DFT results

## one Cl2 molecule on free-standing monolayer h-BN with a pyrene-shaped 16-atom pore (four fused rings) whose 10 edge atoms are each terminated by one H, the relaxed defect's two sides differ, and one is called the upper
HSE06-D3(BJ) on r²SCAN+rVV10 geometries results
remark: r2SCAN+rVV10 missed its lab check on the few such cases measured; bonds of the sheet break open; the molecule pulls one of the sheet's atoms from its place; HCl comes free of the sheet; one such state, which may not be the lowest
energy relative to the free gas (dissociated): -2.49 eV